{"compound": "Al3NiNb12", "space_group": "Pmmm, no. 47", "method": "r2SCAN", "mean Bader charge (Nb) [e]": 0.16, "mean Bader charge (Ni) [e]": -1.14, "mean Bader charge (Al) [e]": -0.25}
{"compound": "Zn17Pr2", "space_group": "R-3m, no. 166", "method": "r2SCAN", "absorption of a small sphere in water (400 to 700 nm) [μm²/μm³]": 8.7, "absorption of a small sphere in water (700 to 1350 nm) [μm²/μm³]": 4.2}